When gaseous P(CF3) (name: (trifluoromethyl)phosphorus) is calculated with ωB97X-D3(BJ), the Hirshfeld charge on the P atom is 0.12 e, the Hirshfeld charge on the trifluoromethyl ligand is -0.12 e, the Hirshfeld spin population on the P atom is 1.82 and the Hirshfeld spin population on the trifluoromethyl ligand is 0.17.
When gaseous PFCl2⁺ (doublet, cation of: dichlorofluorophosphine) is calculated with ωB97X-D3(BJ), the Hirshfeld charge on the P atom is 0.58 e, the Hirshfeld charge on the F atom is -0.01 e, the Hirshfeld charge on each Cl atom is 0.22 e, the Hirshfeld spin population on the P atom is 0.58, the Hirshfeld spin population on the F atom is 0.08 and the Hirshfeld spin population on each Cl atom is 0.17.
When gaseous POI⁺ (doublet, cation of: iodooxophosphorus) is calculated with ωB97X-D3(BJ), the Hirshfeld charge on the P atom is 0.68 e, the Hirshfeld charge on the O atom is -0.17 e, the Hirshfeld charge on the I atom is 0.50 e, the Hirshfeld spin population on the P atom is 0.00, the Hirshfeld spin population on the O atom is 0.00 and the Hirshfeld spin population on the I atom is 0.99.
We ran ωB97X-D3(BJ) on gaseous PO(OMe)2 (name: dimethoxooxophosphorus) and found that its Hirshfeld charge on the P atom is 0.44 e, its Hirshfeld charge on the lone O on the central P is -0.38 e, its Hirshfeld charge on each methoxo ligand is -0.03 e, its Hirshfeld spin population on the P atom is 0.56, its Hirshfeld spin population on the lone O on the central P is 0.20 and its Hirshfeld spin population on each methoxo ligand is 0.12.
We ran ωB97X-D3(BJ) on gaseous PMe2(NCO)⁻ (doublet, in loosely held pieces, anion of: (isocyanato)dimethylphosphine) (remark: the ion is at best metastable) and found that its Hirshfeld charge on the P atom is -0.01 e and its Hirshfeld spin population on the P atom is 0.81.
We ran ωB97X-D3(BJ) on gaseous PH2(SMe)⁺ (doublet, cation of: (methanethiolato)phosphine) and found that its Hirshfeld charge on the P atom is 0.36 e, its Hirshfeld charge on each lone H on the central P is 0.08 e, its Hirshfeld charge on the methanethiolato ligand is 0.47 e, its Hirshfeld spin population on the P atom is 0.43, its Hirshfeld spin population on each lone H on the central P is 0.05 and its Hirshfeld spin population on the methanethiolato ligand is 0.49.
When gaseous PH2F⁻ (doublet, anion of: fluorophosphine) is calculated with ωB97X-D3(BJ) (remark: the ion is at best metastable), the Hirshfeld charge on the P atom is -0.38 e, the Hirshfeld charge on each H atom is -0.07 e, the Hirshfeld charge on the F atom is -0.49 e, the Hirshfeld spin population on the P atom is 0.75, the Hirshfeld spin population on each H atom is 0.04 and the Hirshfeld spin population on the F atom is 0.18.
When gaseous PH2(CF3) (name: (trifluoromethyl)phosphine) is calculated with ωB97X-D3(BJ), the Hirshfeld charge on the P atom is 0.09 e, the Hirshfeld charge on each H atom is 0.01 e and the Hirshfeld charge on the trifluoromethyl ligand is -0.11 e.
When gaseous P(SiH3)2 (name: bis(silyl)phosphorus) is calculated with ωB97X-D3(BJ), the Hirshfeld charge on the P atom is -0.08 e, the Hirshfeld charge on each silyl ligand is 0.04 e, the Hirshfeld spin population on the P atom is 0.80 and the Hirshfeld spin population on each silyl ligand is 0.10.
When gaseous PFCl (name: chlorofluorophosphorus) is calculated with ωB97X-D3(BJ), the Hirshfeld charge on the P atom is 0.22 e, the Hirshfeld charge on the F atom is -0.14 e, the Hirshfeld charge on the Cl atom is -0.08 e, the Hirshfeld spin population on the P atom is 0.79, the Hirshfeld spin population on the F atom is 0.09 and the Hirshfeld spin population on the Cl atom is 0.12.
When gaseous PO2Cl⁺ (doublet, cation of: chlorodioxophosphorus) is calculated with ωB97X-D3(BJ), the Hirshfeld charge on the P atom is 0.76 e, the least positive Hirshfeld charge on one O atom is -0.15 e, the most positive Hirshfeld charge on one O atom is 0.06 e, the Hirshfeld charge on the Cl atom is 0.33 e, the Hirshfeld spin population on the P atom is 0.03 and the lowest Hirshfeld spin population on one O atom is 0.08.
When gaseous PCl2(SH) (name: dichloro(sulfanyl)phosphine) is calculated with ωB97X-D3(BJ), the Hirshfeld charge on the P atom is 0.18 e, the least positive Hirshfeld charge on one Cl atom is -0.10 e, the most positive Hirshfeld charge on one Cl atom is -0.08 e and the Hirshfeld charge on the sulfanyl ligand is 0.00 e.